First-principles data

Tl3MnCl5 (space group No. 140)
functional: LDA
remark: doubtful: it includes the strain energy of another functional's geometry
formation energy from the elements: -0.99 eV/atom

W6PtCu (space group No. 123)
functional: PBEsol
formation energy from the elements: 0.14 eV/atom

Rb2KCu3Bi2 (space group No. 166)
functional: SOGGA
formation energy from the elements: 0.01 eV/atom

Ba2Ir2Al7Ga (space group No. 10)
functional: HSE06
formation energy from the elements: -0.61 eV/atom

AlGaS2Se (space group No. 8)
functional: HSE06
formation energy from the elements: -0.92 eV/atom

Li3RhH6 (space group C2/m)
functional: MS2
remark: doubtful: it includes the strain energy of another functional's geometry
formation energy from the elements: -0.43 eV/atom

Y4Si5Ge3 (space group No. 5)
functional: LDA
remark: doubtful: it includes the strain energy of another functional's geometry
formation energy from the elements: -0.57 eV/atom

Fe4GaGe3 (space group R3)
functional: TM
remark: doubtful: it includes the strain energy of another functional's geometry
formation energy from the elements: -0.21 eV/atom